Within PBE+D3(BJ), InSb3Te6 in R3m, rhombohedral is found to have a lattice constant a of 4.275 Å, a lattice constant c of 58.88 Å, a density of 6.657 g/cm³ and a mean distance to the nearest neighbour of 3.010 Å.